Calculated properties

Ga2MoWO8F2 (space group P-4m2)
functional: DFT-PBEsol
remark: doubtful: the cell and its end members may not have kept one structure
ΔE_mix vs. P4/nmm GaMoO4F and P4/nmm GaWO4F: 0.040 meV atom⁻¹